Relaxed structures from a DFT study of these cases:
- a 2-atom Pd cluster on bare RuO2(110)
- a single Pd adatom on bare RuO2(110)
- a 3-atom Pd cluster on bare RuO2(110)
- a 4-atom Pd cluster on bare RuO2(110)
- a 5-atom Pd cluster on bare RuO2(110)
- a 6-atom Pd cluster on bare RuO2(110)

They can include metastable forms and reference structures, such as a clean host or a free molecule. Learned potentials proposed many of the starting structures, and made any amorphous part.

A slab (O72PdRu36, net moment 2.6 μB), relaxed in PBEsol with the first 36 atoms held:
109
Lattice="11.253 0 0 -4.1649 10.4539 0 0 0 27.3" pbc="T T F"
O 0 0 2
O 8.684 1.742 2
O 6.114 3.484 2
O 3.544 5.227 2
O 0.975 6.969 2
O -1.595 8.711 2
O 2.367 0.725 3.229
Ru 4.342 0.871 3.229
Ru 9.968 0.871 3.229
O 6.316 1.017 3.229
O -0.202 2.467 3.229
Ru 1.772 2.613 3.229
Ru 7.399 2.613 3.229
O 3.747 2.759 3.229
O 8.481 4.21 3.229
Ru -0.797 4.356 3.229
Ru 4.829 4.356 3.229
O 1.177 4.502 3.229
O 5.912 5.952 3.229
Ru 2.259 6.098 3.229
Ru 7.886 6.098 3.229
O -1.393 6.244 3.229
O 3.342 7.694 3.229
Ru -0.31 7.84 3.229
Ru 5.316 7.84 3.229
O 7.291 7.986 3.229
O 0.772 9.437 3.229
Ru -2.88 9.582 3.229
Ru 2.747 9.582 3.229
O 4.721 9.728 3.229
O 0 0 4.457
O 8.684 1.742 4.457
O 6.114 3.484 4.457
O 3.544 5.227 4.457
O 0.975 6.969 4.457
O -1.595 8.711 4.457
O 4.337 0.866 5.108
O 1.764 2.607 5.108
O -0.802 4.349 5.11
O 7.883 6.088 5.108
O 5.314 7.834 5.109
O 2.739 9.571 5.11
Ru 3.052 1.741 6.31
Ru 0.483 3.479 6.316
Ru 9.167 5.221 6.316
Ru 6.602 6.963 6.311
Ru 4.021 8.711 6.318
Ru 1.466 10.443 6.318
O 1.966 0.129 6.384
O 6.714 1.598 6.365
Ru 8.68 1.736 6.407
O -0.606 1.873 6.38
O 4.141 3.344 6.362
Ru 6.11 3.477 6.395
O 8.078 3.614 6.382
O 1.571 5.083 6.365
Ru 3.539 5.222 6.402
O 5.507 5.359 6.383
O -0.997 6.825 6.366
Ru 0.97 6.962 6.391
O 2.939 7.102 6.382
O 7.688 8.569 6.361
Ru -1.597 8.704 6.403
O 0.371 8.843 6.38
O 5.114 10.313 6.367
Ru 7.083 10.447 6.395
O 4.345 0.879 7.513
O 1.77 2.617 7.536
O -0.802 4.349 7.534
O 7.89 6.097 7.537
O 5.323 7.847 7.514
O 2.761 9.604 7.551
O 8.665 1.716 8.329
O 6.103 3.452 8.318
O 3.528 5.184 8.327
O 0.957 6.943 8.314
O -1.628 8.68 8.327
O 7.062 10.43 8.318
Ru 4.322 0.86 9.369
Ru 1.754 2.607 9.405
Ru -0.812 4.333 9.396
Ru 7.888 6.079 9.405
Ru 5.314 7.818 9.372
O 2.365 0.744 9.52
O -0.2 2.47 9.546
O 8.484 4.212 9.546
O 5.93 5.957 9.523
O 3.369 7.676 9.458
O 0.745 9.456 9.458
Ru 2.725 9.55 9.487
Ru 9.963 0.834 9.623
O 6.272 0.963 9.605
Ru 7.366 2.595 9.624
O 3.718 2.721 9.567
Ru 4.833 4.333 9.612
O 1.134 4.477 9.588
Ru 2.245 6.093 9.595
O -1.398 6.195 9.589
Ru -0.307 7.826 9.596
O 7.266 7.945 9.568
Ru -2.902 9.578 9.613
O 4.687 9.668 9.607
O 3.542 5.227 10.646
O -1.592 8.71 10.647
O 0.009 0.005 10.741
O 8.662 1.71 10.662
O 6.116 3.495 10.741
O 1.086 7.133 10.849
Pd 2.102 8.633 11.741

A slab (O72PdRu36, net moment 1.9 μB), relaxed in PBEsol with the first 36 atoms held:
109
Lattice="11.253 0 0 -4.1649 10.4539 0 0 0 27.3" pbc="T T F"
O 0 0 2
O 8.684 1.742 2
O 6.114 3.484 2
O 3.544 5.227 2
O 0.975 6.969 2
O -1.595 8.711 2
O 2.367 0.725 3.229
Ru 4.342 0.871 3.229
Ru 9.968 0.871 3.229
O 6.316 1.017 3.229
O -0.202 2.467 3.229
Ru 1.772 2.613 3.229
Ru 7.399 2.613 3.229
O 3.747 2.759 3.229
O 8.481 4.21 3.229
Ru -0.797 4.356 3.229
Ru 4.829 4.356 3.229
O 1.177 4.502 3.229
O 5.912 5.952 3.229
Ru 2.259 6.098 3.229
Ru 7.886 6.098 3.229
O -1.393 6.244 3.229
O 3.342 7.694 3.229
Ru -0.31 7.84 3.229
Ru 5.316 7.84 3.229
O 7.291 7.986 3.229
O 0.772 9.437 3.229
Ru -2.88 9.582 3.229
Ru 2.747 9.582 3.229
O 4.721 9.728 3.229
O 0 0 4.457
O 8.684 1.742 4.457
O 6.114 3.484 4.457
O 3.544 5.227 4.457
O 0.975 6.969 4.457
O -1.595 8.711 4.457
O 4.345 0.874 5.109
O 1.772 2.617 5.109
O -0.795 4.357 5.11
O 7.887 6.1 5.11
O 5.319 7.841 5.109
O 2.749 9.587 5.11
Ru 5.626 -0.001 6.316
Ru 3.06 1.743 6.314
Ru 0.489 3.486 6.315
Ru -2.082 5.226 6.318
Ru 6.601 6.971 6.315
Ru 4.032 8.714 6.315
Ru 0.003 0.002 6.402
O 1.97 0.138 6.372
O 6.715 1.605 6.381
Ru 8.686 1.742 6.394
O -0.598 1.88 6.369
O 4.146 3.349 6.377
Ru 6.112 3.487 6.393
O 8.082 3.621 6.372
O 1.579 5.091 6.379
Ru 3.546 5.229 6.402
O 5.513 5.367 6.368
O -0.993 6.833 6.377
Ru 0.976 6.969 6.399
O 2.944 7.107 6.373
O 7.69 8.577 6.378
Ru -1.595 8.712 6.399
O 0.372 8.846 6.376
O 5.121 10.318 6.378
O 4.33 0.862 7.531
O 1.773 2.609 7.534
O -0.797 4.356 7.533
O 7.887 6.098 7.532
O 5.312 7.839 7.535
O 2.743 9.569 7.532
O 0.008 0.004 8.328
O 8.714 1.75 8.316
O 6.111 3.514 8.315
O 3.547 5.235 8.329
O 0.982 6.966 8.322
O -1.6 8.717 8.322
Ru 4.33 0.865 9.417
O 6.317 1.016 9.443
Ru 1.774 2.616 9.4
Ru -0.781 4.366 9.399
Ru 7.89 6.118 9.398
Ru 5.319 7.843 9.401
Ru 2.746 9.57 9.418
O 8.513 4.257 9.521
O 1.17 4.479 9.548
O -1.404 6.227 9.546
O 7.273 7.971 9.548
O 0.783 9.452 9.523
O 2.389 0.752 9.588
Ru 9.961 0.875 9.621
O -0.187 2.498 9.57
O 3.729 2.735 9.55
Ru 7.448 2.687 9.557
Ru 4.837 4.347 9.622
O 5.935 5.976 9.571
Ru 2.263 6.103 9.619
O 3.359 7.724 9.589
Ru -0.305 7.845 9.612
Ru -2.876 9.587 9.619
O 4.705 9.703 9.552
O 8.654 1.713 10.73
O 6.095 3.44 10.739
O 3.537 5.205 10.686
O 0.969 6.969 10.704
O -1.592 8.706 10.701
O 7.072 10.438 10.689
Pd 6.249 0.965 11.451

A slab (O72PdRu36, net moment 4.6 μB), relaxed in PBEsol with the first 36 atoms held:
109
Lattice="11.253 0 0 -4.1649 10.4539 0 0 0 27.3" pbc="T T F"
O 0 0 2
O 8.684 1.742 2
O 6.114 3.484 2
O 3.544 5.227 2
O 0.975 6.969 2
O -1.595 8.711 2
O 2.367 0.725 3.229
Ru 4.342 0.871 3.229
Ru 9.968 0.871 3.229
O 6.316 1.017 3.229
O -0.202 2.467 3.229
Ru 1.772 2.613 3.229
Ru 7.399 2.613 3.229
O 3.747 2.759 3.229
O 8.481 4.21 3.229
Ru -0.797 4.356 3.229
Ru 4.829 4.356 3.229
O 1.177 4.502 3.229
O 5.912 5.952 3.229
Ru 2.259 6.098 3.229
Ru 7.886 6.098 3.229
O -1.393 6.244 3.229
O 3.342 7.694 3.229
Ru -0.31 7.84 3.229
Ru 5.316 7.84 3.229
O 7.291 7.986 3.229
O 0.772 9.437 3.229
Ru -2.88 9.582 3.229
Ru 2.747 9.582 3.229
O 4.721 9.728 3.229
O 0 0 4.457
O 8.684 1.742 4.457
O 6.114 3.484 4.457
O 3.544 5.227 4.457
O 0.975 6.969 4.457
O -1.595 8.711 4.457
O 4.337 0.867 5.108
O 1.764 2.607 5.108
O -0.803 4.348 5.109
O 7.882 6.088 5.108
O 5.314 7.834 5.108
O 2.739 9.571 5.109
Ru 3.052 1.74 6.31
Ru 0.483 3.478 6.315
Ru 9.166 5.22 6.315
Ru 6.601 6.963 6.31
Ru 4.02 8.71 6.316
Ru 1.465 10.443 6.316
O 1.966 0.129 6.384
O 6.714 1.598 6.367
Ru 8.679 1.736 6.408
O -0.607 1.871 6.382
O 4.14 3.344 6.362
Ru 6.109 3.476 6.397
O 8.077 3.613 6.381
O 1.571 5.083 6.365
Ru 3.538 5.222 6.405
O 5.506 5.358 6.384
O -0.998 6.825 6.365
Ru 0.97 6.962 6.39
O 2.939 7.101 6.379
O 7.688 8.568 6.363
Ru -1.597 8.704 6.405
O 0.37 8.842 6.38
O 5.114 10.313 6.367
Ru 7.083 10.446 6.398
O 4.345 0.878 7.513
O 1.77 2.616 7.536
O -0.802 4.349 7.531
O 7.889 6.097 7.536
O 5.322 7.846 7.513
O 2.76 9.602 7.549
O 8.667 1.717 8.328
O 6.099 3.453 8.319
O 3.528 5.185 8.328
O 0.957 6.943 8.308
O -1.628 8.681 8.328
O 7.065 10.429 8.319
Ru 4.323 0.859 9.37
Ru 1.755 2.609 9.408
Ru -0.812 4.334 9.393
Ru 7.888 6.08 9.407
Ru 5.312 7.818 9.37
O 2.366 0.746 9.524
O -0.2 2.472 9.544
O 8.485 4.214 9.544
O 5.931 5.958 9.524
O 3.369 7.676 9.458
O 0.746 9.455 9.458
Ru 2.726 9.551 9.485
Ru 9.964 0.836 9.624
O 6.273 0.964 9.602
Ru 7.368 2.596 9.624
O 3.718 2.721 9.568
Ru 4.831 4.336 9.615
O 1.134 4.479 9.585
Ru 2.239 6.1 9.595
O -1.398 6.195 9.584
Ru -0.301 7.822 9.595
O 7.266 7.945 9.568
Ru -2.899 9.577 9.615
O 4.688 9.669 9.602
O 3.537 5.23 10.642
O -1.59 8.706 10.642
O 0.013 0.008 10.739
O 8.662 1.711 10.665
O 6.117 3.499 10.739
O 1.086 7.135 10.864
Pd 2.108 8.64 11.75

A slab (O72PdRu36, net moment 10.1 μB), relaxed in r2SCAN+rVV10 with the first 36 atoms held:
109
Lattice="11.253 0 0 -4.1649 10.4539 0 0 0 27.3" pbc="T T F"
O 0 0 2
O 8.684 1.742 2
O 6.114 3.484 2
O 3.544 5.227 2
O 0.975 6.969 2
O -1.595 8.711 2
O 2.367 0.725 3.229
Ru 4.342 0.871 3.229
Ru 9.968 0.871 3.229
O 6.316 1.017 3.229
O -0.202 2.467 3.229
Ru 1.772 2.613 3.229
Ru 7.399 2.613 3.229
O 3.747 2.759 3.229
O 8.481 4.21 3.229
Ru -0.797 4.356 3.229
Ru 4.829 4.356 3.229
O 1.177 4.502 3.229
O 5.912 5.952 3.229
Ru 2.259 6.098 3.229
Ru 7.886 6.098 3.229
O -1.393 6.244 3.229
O 3.342 7.694 3.229
Ru -0.31 7.84 3.229
Ru 5.316 7.84 3.229
O 7.291 7.986 3.229
O 0.772 9.437 3.229
Ru -2.88 9.582 3.229
Ru 2.747 9.582 3.229
O 4.721 9.728 3.229
O 0 0 4.457
O 8.684 1.742 4.457
O 6.114 3.484 4.457
O 3.544 5.227 4.457
O 0.975 6.969 4.457
O -1.595 8.711 4.457
O 4.336 0.863 5.1
O 1.764 2.608 5.1
O -0.802 4.35 5.101
O 7.884 6.088 5.101
O 5.311 7.832 5.1
O 2.738 9.57 5.1
Ru 3.052 1.739 6.322
Ru 0.483 3.479 6.328
Ru 9.168 5.221 6.328
Ru 6.601 6.963 6.322
Ru 4.019 8.708 6.329
Ru 1.463 10.441 6.329
O 1.968 0.141 6.39
O 6.706 1.588 6.367
Ru 8.678 1.733 6.421
O -0.601 1.882 6.389
O 4.138 3.332 6.367
Ru 6.111 3.474 6.417
O 8.085 3.623 6.388
O 1.567 5.073 6.375
Ru 3.541 5.218 6.415
O 5.516 5.364 6.391
O -1.006 6.817 6.375
Ru 0.969 6.96 6.421
O 2.944 7.107 6.393
O 7.678 8.561 6.368
Ru -1.602 8.705 6.415
O 0.374 8.85 6.394
O 5.107 10.302 6.367
Ru 7.08 10.447 6.417
O 4.346 0.882 7.55
O 5.325 7.848 7.55
O 1.77 2.616 7.57
O -0.798 4.354 7.571
O 7.889 6.097 7.57
O 2.761 9.604 7.574
O 8.661 1.708 8.35
O 6.103 3.445 8.345
O 3.53 5.181 8.344
O 0.95 6.933 8.348
O -1.632 8.681 8.344
O 7.056 10.429 8.345
Ru 4.32 0.86 9.397
Ru 1.755 2.605 9.425
Ru -0.809 4.338 9.422
Ru 7.885 6.079 9.425
Ru 5.315 7.816 9.397
O 3.369 7.665 9.499
O 0.735 9.451 9.499
Ru 2.724 9.55 9.491
O 2.359 0.736 9.58
O -0.209 2.47 9.608
O 3.72 2.726 9.64
O 8.486 4.205 9.608
O 5.925 5.948 9.58
Ru 2.275 6.074 9.625
Ru -0.337 7.846 9.625
O 7.27 7.949 9.64
Ru 9.948 0.846 9.676
O 6.278 0.967 9.672
Ru 7.383 2.585 9.676
Ru 4.833 4.33 9.667
O 1.148 4.48 9.656
O -1.402 6.209 9.656
Ru -2.905 9.577 9.667
O 4.689 9.674 9.672
O 11.243 0.004 10.795
O 8.667 1.718 10.8
O 6.122 3.477 10.795
O 3.569 5.229 10.765
O 1.061 7.096 10.805
O -1.602 8.735 10.765
Pd 2.084 8.605 11.763

A slab (O72PdRu36, net moment 6.3 μB), relaxed in RPBE with the first 36 atoms held:
109
Lattice="11.253 0 0 -4.1649 10.4539 0 0 0 27.3" pbc="T T F"
O 0 0 2
O 8.684 1.742 2
O 6.114 3.484 2
O 3.544 5.227 2
O 0.975 6.969 2
O -1.595 8.711 2
O 2.367 0.725 3.229
Ru 4.342 0.871 3.229
Ru 9.968 0.871 3.229
O 6.316 1.017 3.229
O -0.202 2.467 3.229
Ru 1.772 2.613 3.229
Ru 7.399 2.613 3.229
O 3.747 2.759 3.229
O 8.481 4.21 3.229
Ru -0.797 4.356 3.229
Ru 4.829 4.356 3.229
O 1.177 4.502 3.229
O 5.912 5.952 3.229
Ru 2.259 6.098 3.229
Ru 7.886 6.098 3.229
O -1.393 6.244 3.229
O 3.342 7.694 3.229
Ru -0.31 7.84 3.229
Ru 5.316 7.84 3.229
O 7.291 7.986 3.229
O 0.772 9.437 3.229
Ru -2.88 9.582 3.229
Ru 2.747 9.582 3.229
O 4.721 9.728 3.229
O 0 0 4.457
O 8.684 1.742 4.457
O 6.114 3.484 4.457
O 3.544 5.227 4.457
O 0.975 6.969 4.457
O -1.595 8.711 4.457
O 4.338 0.868 5.147
O 1.764 2.604 5.146
O -0.805 4.345 5.145
O 7.88 6.087 5.146
O 5.315 7.835 5.147
O 2.74 9.573 5.146
O 6.71 1.596 6.438
Ru 3.052 1.74 6.388
O 4.138 3.343 6.437
Ru 0.483 3.476 6.39
O 1.568 5.077 6.426
Ru 9.165 5.22 6.39
O -1.002 6.82 6.426
Ru 6.601 6.964 6.388
O 2.943 7.106 6.445
O 7.688 8.565 6.437
Ru 4.02 8.713 6.395
O 0.373 8.848 6.445
O 5.114 10.309 6.438
Ru 1.468 10.443 6.395
O 1.969 0.13 6.461
Ru 8.679 1.735 6.485
O -0.603 1.874 6.457
Ru 6.108 3.477 6.48
O 8.079 3.618 6.457
Ru 3.535 5.223 6.484
O 5.507 5.361 6.461
Ru 0.97 6.961 6.45
Ru -1.594 8.701 6.484
Ru 7.084 10.446 6.48
O 4.349 0.88 7.636
O 5.322 7.85 7.636
O 1.77 2.619 7.662
O -0.801 4.351 7.654
O 7.893 6.098 7.662
O 2.762 9.605 7.671
O 6.093 3.454 8.449
O 0.955 6.939 8.405
O 7.068 10.423 8.449
O 8.664 1.714 8.451
O 3.516 5.191 8.45
O -1.618 8.671 8.45
Ru 4.327 0.861 9.523
Ru -0.812 4.333 9.541
Ru 5.313 7.822 9.523
Ru 1.752 2.612 9.564
Ru 7.892 6.079 9.564
O 3.36 7.683 9.625
O 0.755 9.45 9.625
O 2.371 0.741 9.688
O -0.205 2.469 9.722
O 3.713 2.727 9.747
O 8.484 4.208 9.723
O 5.925 5.961 9.688
O 7.273 7.943 9.747
Ru 2.725 9.551 9.656
Ru 9.953 0.844 9.81
O 6.276 0.969 9.793
Ru 7.379 2.589 9.81
Ru 4.809 4.355 9.778
O 1.127 4.488 9.78
Ru 2.203 6.134 9.78
O -1.387 6.192 9.779
Ru -0.256 7.801 9.78
Ru -2.873 9.564 9.778
O 4.692 9.673 9.793
O 0.015 0 10.915
O 8.666 1.716 10.938
O 6.109 3.499 10.916
O 3.514 5.25 10.854
O -1.562 8.691 10.854
O 1.086 7.133 11.155
Pd 2.148 8.7 12.05

A slab (O72Pd2Ru36, net moment 2.5 μB), relaxed in PBEsol with the first 36 atoms held:
110
Lattice="11.253 0 0 -4.1649 10.4539 0 0 0 27.3" pbc="T T F"
O 0 0 2
O 8.684 1.742 2
O 6.114 3.484 2
O 3.544 5.227 2
O 0.975 6.969 2
O -1.595 8.711 2
O 2.367 0.725 3.229
Ru 4.342 0.871 3.229
Ru 9.968 0.871 3.229
O 6.316 1.017 3.229
O -0.202 2.467 3.229
Ru 1.772 2.613 3.229
Ru 7.399 2.613 3.229
O 3.747 2.759 3.229
O 8.481 4.21 3.229
Ru -0.797 4.356 3.229
Ru 4.829 4.356 3.229
O 1.177 4.502 3.229
O 5.912 5.952 3.229
Ru 2.259 6.098 3.229
Ru 7.886 6.098 3.229
O -1.393 6.244 3.229
O 3.342 7.694 3.229
Ru -0.31 7.84 3.229
Ru 5.316 7.84 3.229
O 7.291 7.986 3.229
O 0.772 9.437 3.229
Ru -2.88 9.582 3.229
Ru 2.747 9.582 3.229
O 4.721 9.728 3.229
O 0 0 4.457
O 8.684 1.742 4.457
O 6.114 3.484 4.457
O 3.544 5.227 4.457
O 0.975 6.969 4.457
O -1.595 8.711 4.457
O 4.34 0.871 5.108
O 1.767 2.617 5.107
O -0.797 4.356 5.11
O 7.892 6.095 5.107
O 5.319 7.84 5.108
O 2.747 9.582 5.113
Ru 3.052 1.748 6.307
Ru 0.486 3.485 6.318
Ru -2.08 5.226 6.318
Ru 6.606 6.963 6.307
Ru 4.023 8.717 6.321
Ru 1.47 10.448 6.321
Ru 11.251 0.001 6.398
O 1.969 0.136 6.372
O 6.717 1.602 6.375
Ru 8.682 1.743 6.397
O -0.603 1.88 6.374
O 4.147 3.35 6.374
Ru 6.116 3.482 6.4
O 8.083 3.621 6.372
O 1.575 5.09 6.372
Ru 3.542 5.229 6.4
O 5.512 5.361 6.374
O -0.992 6.831 6.374
Ru 0.976 6.968 6.398
O 2.942 7.109 6.375
O 7.689 8.575 6.372
Ru -1.593 8.71 6.398
O 0.376 8.848 6.377
O 5.117 10.317 6.377
O 4.34 0.883 7.502
O 1.768 2.618 7.54
O -0.797 4.356 7.539
O 7.891 6.093 7.54
O 5.318 7.828 7.502
O 2.747 9.582 7.572
O 0.015 0.008 8.321
O 8.68 1.75 8.321
O 6.117 3.493 8.326
O 3.541 5.218 8.326
O 0.979 6.962 8.321
O -1.609 8.703 8.322
Ru 4.329 0.881 9.354
Ru 1.757 2.628 9.411
Ru -0.797 4.356 9.399
Ru 7.902 6.083 9.411
Ru 5.33 7.83 9.354
O 2.375 0.762 9.542
O 6.267 1.006 9.532
O 3.717 2.739 9.546
O 5.941 5.972 9.547
O 3.391 7.705 9.532
O 7.284 7.95 9.542
O 0.754 9.479 9.465
Ru 2.747 9.583 9.536
O 4.74 9.686 9.465
Ru 9.962 0.867 9.589
O -0.204 2.495 9.579
Ru 7.388 2.591 9.614
O 8.507 4.212 9.589
Ru 4.829 4.356 9.609
O 1.151 4.499 9.589
Ru 2.271 6.12 9.614
O -1.391 6.216 9.579
Ru -0.304 7.845 9.589
Ru -2.88 9.583 9.609
O 0 0.001 10.676
O 6.112 3.484 10.678
O 3.546 5.227 10.678
O -1.595 8.711 10.676
O 8.575 1.586 10.825
O 1.084 7.125 10.824
Pd 1.757 8.781 11.779
Pd 3.737 10.383 11.779

A slab (O72Pd2Ru36, net moment 2.5 μB), relaxed in PBEsol with the first 36 atoms held:
110
Lattice="11.253 0 0 -4.1649 10.4539 0 0 0 27.3" pbc="T T F"
O 0 0 2
O 8.684 1.742 2
O 6.114 3.484 2
O 3.544 5.227 2
O 0.975 6.969 2
O -1.595 8.711 2
O 2.367 0.725 3.229
Ru 4.342 0.871 3.229
Ru 9.968 0.871 3.229
O 6.316 1.017 3.229
O -0.202 2.467 3.229
Ru 1.772 2.613 3.229
Ru 7.399 2.613 3.229
O 3.747 2.759 3.229
O 8.481 4.21 3.229
Ru -0.797 4.356 3.229
Ru 4.829 4.356 3.229
O 1.177 4.502 3.229
O 5.912 5.952 3.229
Ru 2.259 6.098 3.229
Ru 7.886 6.098 3.229
O -1.393 6.244 3.229
O 3.342 7.694 3.229
Ru -0.31 7.84 3.229
Ru 5.316 7.84 3.229
O 7.291 7.986 3.229
O 0.772 9.437 3.229
Ru -2.88 9.582 3.229
Ru 2.747 9.582 3.229
O 4.721 9.728 3.229
O 0 0 4.457
O 8.684 1.742 4.457
O 6.114 3.484 4.457
O 3.544 5.227 4.457
O 0.975 6.969 4.457
O -1.595 8.711 4.457
O 4.338 0.876 5.107
O 1.771 2.613 5.109
O -0.795 4.355 5.109
O 7.89 6.093 5.107
O 5.318 7.844 5.109
O 2.745 9.578 5.108
Ru 3.057 1.744 6.312
Ru 0.487 3.485 6.321
Ru -2.082 5.225 6.312
Ru 6.599 6.973 6.314
Ru 4.032 8.711 6.314
Ru 1.464 10.45 6.314
O 1.972 0.136 6.376
O 6.718 1.604 6.377
Ru 8.684 1.741 6.402
O -0.601 1.878 6.378
O 4.145 3.348 6.37
Ru 6.114 3.485 6.393
O 8.083 3.621 6.37
O 1.576 5.091 6.378
Ru 3.544 5.228 6.402
O 5.51 5.365 6.377
O -0.997 6.833 6.377
Ru 0.973 6.971 6.394
O 2.943 7.107 6.38
O 7.691 8.573 6.379
Ru -1.595 8.711 6.407
O 0.372 8.849 6.378
O 5.12 10.316 6.38
Ru -4.163 10.451 6.394
O 4.344 0.873 7.526
O 1.772 2.618 7.537
O -0.797 4.351 7.537
O 7.884 6.097 7.525
O 5.314 7.822 7.532
O 2.748 9.601 7.531
O 8.677 1.763 8.33
O 6.114 3.485 8.314
O 3.551 5.207 8.33
O 0.973 6.971 8.316
O -1.595 8.711 8.342
O -4.163 10.452 8.316
Ru 4.324 0.875 9.392
Ru 1.779 2.612 9.405
Ru -0.803 4.357 9.405
Ru 7.905 6.093 9.392
Ru 5.334 7.813 9.433
Ru 2.73 9.61 9.433
O -0.17 2.497 9.543
O 1.145 4.472 9.543
O 7.292 7.948 9.522
O 0.772 9.475 9.522
O 2.36 0.747 9.573
Ru 10.009 0.911 9.585
O 6.281 0.994 9.568
Ru 7.377 2.619 9.619
O 3.733 2.737 9.567
O 8.495 4.232 9.567
Ru 4.851 4.35 9.619
O 5.948 5.975 9.568
Ru 2.219 6.058 9.585
O -1.385 6.222 9.572
O 3.367 7.693 9.57
Ru -0.282 7.845 9.626
Ru -2.908 9.578 9.626
O 4.696 9.73 9.568
O 8.688 1.752 10.655
O 3.54 5.218 10.655
O -1.595 8.711 10.658
O 6.114 3.484 10.757
O 1.05 7.066 10.844
O 7.014 10.357 10.844
Pd 2.845 8.163 11.569
Pd 5.222 9.259 11.569

A slab (O72Pd2Ru36, net moment 2.5 μB), relaxed in PBEsol with the first 36 atoms held:
110
Lattice="11.253 0 0 -4.1649 10.4539 0 0 0 27.3" pbc="T T F"
O 0 0 2
O 8.684 1.742 2
O 6.114 3.484 2
O 3.544 5.227 2
O 0.975 6.969 2
O -1.595 8.711 2
O 2.367 0.725 3.229
Ru 4.342 0.871 3.229
Ru 9.968 0.871 3.229
O 6.316 1.017 3.229
O -0.202 2.467 3.229
Ru 1.772 2.613 3.229
Ru 7.399 2.613 3.229
O 3.747 2.759 3.229
O 8.481 4.21 3.229
Ru -0.797 4.356 3.229
Ru 4.829 4.356 3.229
O 1.177 4.502 3.229
O 5.912 5.952 3.229
Ru 2.259 6.098 3.229
Ru 7.886 6.098 3.229
O -1.393 6.244 3.229
O 3.342 7.694 3.229
Ru -0.31 7.84 3.229
Ru 5.316 7.84 3.229
O 7.291 7.986 3.229
O 0.772 9.437 3.229
Ru -2.88 9.582 3.229
Ru 2.747 9.582 3.229
O 4.721 9.728 3.229
O 0 0 4.457
O 8.684 1.742 4.457
O 6.114 3.484 4.457
O 3.544 5.227 4.457
O 0.975 6.969 4.457
O -1.595 8.711 4.457
O 4.337 0.867 5.111
O 1.771 2.605 5.11
O -0.794 4.349 5.108
O 7.88 6.088 5.108
O 5.314 7.839 5.107
O 2.735 9.581 5.107
Ru 3.054 1.737 6.322
Ru 0.489 3.48 6.313
Ru 9.164 5.226 6.315
Ru 6.6 6.962 6.311
Ru 4.03 8.712 6.309
Ru 1.456 10.45 6.316
O 1.964 0.131 6.383
O 6.714 1.598 6.372
Ru 8.68 1.738 6.41
O -0.606 1.878 6.384
O 4.144 3.342 6.371
Ru 6.113 3.477 6.394
O 8.081 3.617 6.383
O 1.574 5.085 6.364
Ru 3.542 5.221 6.4
O 5.51 5.357 6.382
O -0.998 6.83 6.37
Ru 0.972 6.965 6.394
O 2.942 7.1 6.381
O 7.686 8.568 6.371
Ru -1.599 8.706 6.404
O 0.369 8.844 6.377
O 5.115 10.315 6.367
Ru 7.082 10.449 6.393
O 4.336 0.867 7.543
O 1.778 2.613 7.541
O -0.793 4.358 7.523
O 7.905 6.115 7.534
O 5.303 7.845 7.517
O 2.746 9.582 7.531
O 8.671 1.706 8.343
O 6.11 3.454 8.318
O 3.505 5.2 8.323
O 0.957 6.948 8.315
O -1.588 8.696 8.332
O 7.078 10.432 8.316
Ru 4.34 0.858 9.41
Ru 1.776 2.607 9.409
Ru -0.789 4.323 9.387
O 5.886 5.954 9.392
Ru 5.282 7.81 9.405
Ru 2.729 9.581 9.398
O 2.376 0.75 9.545
O 8.52 4.196 9.491
Ru 7.889 6.053 9.458
O 3.34 7.716 9.539
Ru 9.975 0.822 9.633
O 6.283 1.001 9.603
O -0.177 2.451 9.565
Ru 7.396 2.631 9.622
O 3.744 2.718 9.589
Ru 4.833 4.34 9.584
O 1.158 4.465 9.579
Ru 2.241 6.1 9.616
O -1.416 6.179 9.593
Ru -0.31 7.805 9.619
O 7.282 7.935 9.61
O 0.779 9.444 9.559
Ru -2.873 9.62 9.593
O 4.682 9.684 9.558
O 3.558 5.236 10.645
O 8.685 1.733 10.658
O 0.976 6.964 10.749
O -1.601 8.702 10.657
O 6.22 3.692 10.849
O 7.01 10.309 10.843
Pd 6.71 8.098 11.588
Pd 6.985 5.457 11.714
